First-principles data

Q: What does r2SCAN+rVV10 give for Ho$_{2}$Te$_{5}$ (Cmcm, #63)?
A: The average volume per atom is 29.1 Å^3/atom.

Q: What does r2SCAN give for Li$_{7}$Ag$_{32}$AuF$_{40}$ (P1, #1)?
A: The average volume per atom is 13.1 Å^3/atom.

Task: estimate the r2SCAN+rVV10 result for ordered Cs$_{0.5}$Rb$_{0.5}$Ni$_{9}$In$_{8}$Sb$_{2}$ (R3m, #160).
Answer: average volume per atom 18.9 Å^3/atom

Task: estimate the r2SCAN+rVV10 result for TlYCl6 (P21/c).
Answer: average volume per atom 26.5 Å^3/atom

Q: What does r2SCAN give for KGdH$_{4}$ (Pnma, #62)?
A: The average volume per atom is 13.7 Å^3/atom.

Q: What does r2SCAN give for Nb$_{12}$InSnSi$_{4}$C$_{6}$ (P-6, #174)?
A: The average volume per atom is 14.6 Å^3/atom.

Task: estimate the r2SCAN+U result for Mo5O12 (Ia-3d).
Answer: average volume per atom 16.8 Å^3/atom

Q: What does HSEsol give for InHfF$_{5}$ (Cmcm, #63)?
A: The average volume per atom is 18.9 Å^3/atom.

Q: What does r2SCAN+rVV10 give for ordered Hg$_{0.25}$Zn$_{0.75}$Te (I-42m, #121)?
A: The average volume per atom is 29.7 Å^3/atom.

Q: What does r2SCAN give for SbB$_{5}$As$_{4}$O$_{20}$ (I-4, #82)?
A: The average volume per atom is 11.8 Å^3/atom.

Q: What does r2SCAN give for Na2Si2O3Se2 (P321)?
A: The average volume per atom is 21.4 Å^3/atom.

Q: What does r2SCAN give for BAs$_{3}$N (P-3, #147)?
A: The average volume per atom is 18.3 Å^3/atom.

Task: estimate the HSE06+D3 result for P$_{2}$Se$_{3}$ (P2$_{1}$/c, #14).
Answer: average volume per atom 23.0 Å^3/atom

Q: What does r2SCAN+rVV10 give for BaCuSi (P2$_{1}$3, #198)?
A: The average volume per atom is 23.8 Å^3/atom.

Q: What does r2SCAN+rVV10 give for Cs$_{2}$S$_{6}$O$_{19}$ (C2/c, #15) (no spin)?
A: The average volume per atom is 16.4 Å^3/atom.

Q: What does r2SCAN give for Y$_{6}$Pd$_{30}$Bi$_{4}$H (P-6m2, #187) (no spin)?
A: The average volume per atom is 16.9 Å^3/atom.